DFT results

Compound, Space group, Functional, Remark, Formation energy per atom [eV per atom]
Ti2MoGe2Si4, No. 21, r²SCAN, -, -0.4
TiTaCo4Ag2, P-4m2, GGA-PBEsol, -, 0.0
Mg7CdO8, No. 166, DFT-LDA, doubtful: it includes the strain energy of another functional's geometry, -2.9
La2Ag2Cu, C2/m, GGA-PBEsol, -, -0.2